Calculated properties

Si at the Σ13 (431) symmetric tilt boundary with a [-111] tilt axis in bcc tungsten, number of solute atoms per unit GB area = 0.98 nm⁻² by RPBE (remark: the same calculation in r2SCAN missed its lab check) -> impurity segregation energy at its preferred segregation site, relative to its preferred site in bulk tungsten (negative if bound) -1.08 eV